First-principles data

We ran GFN1-xTB (tight binding) on GeSi₅C₂ [Amm2] (P = 1.5 GPa) and found that its average volume per atom is 16 Å^3/atom.
When NaFeO₆Br [P312] is calculated with hybrid DFT (HSE06), the net magnetization is 0.2 Bohr magnetons per atom.